First-principles data

crystal	space group	case	method	remark	defect formation energy [eV]
Sr4MoAlO8	Cmmm	neutral Mo interstitial, 28-atom cell, from the pure elements	r2SCAN	doubtful	7.40